Calculated properties

At the RPBE on r2SCAN geometries level, magnesium diffusing by the vacancy mechanism in WC (tungsten carbide) (space group #187) (on the W sublattice, in a pair with one W vacancy) (remark: the same calculation in r2SCAN missed its lab check; may not be converged with the cell's size) shows a Q at fixed vacancy concentration of 2.71 eV.